Computed values

1. HCO/Rh(111) with 1.9 acac nm⁻² preadsorbed, 1.57 nm² cell, acac: acetylacetonate: rev-vdW-DF2 shortest C-Rh distance (adsorbate C, surface Rh) 1.92 Å, shortest O-Rh distance (adsorbate O, surface Rh) 2.18 Å, intra-adsorbate C–H bond length 1.12 Å, intra-adsorbate C–O bond length 1.25 Å